We ran PET-MAD-S 1.6 (machine-learned potential) on neutral antisite Pb on the Cd sublattice in Na$_2$CdPb (F-43m) (32 atoms per supercell, pure elements as reference) and found that its formation enthalpy is 0.27 eV. We ran LDA on neutral antisite Sn on the Si sublattice in SnSiGe$_2$ (P-4m2) (32-site supercell) and found that its mean outward relaxation of the nearest neighbours around the defect is 0.174 Å and its max. displacement of host atoms is 0.174 Å. We ran vdW-DF-C09 on Sr$_4$HfZrTi$_2$O$_{12}$ (I4/mmm) (remark: doubtful) and found that its hole effective mass m$_h$* harmonically averaged over directions is 1.260 m_e. When the (101) surface of Ba3In2O6 (I4/mmm) (4.1 Å film) is calculated with rev-vdW-DF2, the E$_{vac}$ − E$_{CBM}$ is 3.43 eV.